## C3H7NO4 [Pna2_1, #33]
r2SCAN+rVV10 shifted to the HSE06 gap results
static refractive index n(0): 1.57
high-frequency relative permittivity: 2.46
refractive index at a wavelength of 589 nm: 1.59
optical birefringence (λ → ∞): 0.039
birefringence at 589 nm: 0.044
reciprocal dispersive power: 47

## CsTl2MnCl5 [I4/mcm, #140]
r2SCAN+U+rVV10 shifted to the HSE06 gap results
static refractive index n(0): 1.91
high-frequency relative permittivity: 3.64
refractive index at a wavelength of 589 nm: 1.96
optical birefringence (λ → ∞): 0.027
birefringence at 589 nm: 0.033
reciprocal dispersive power: 25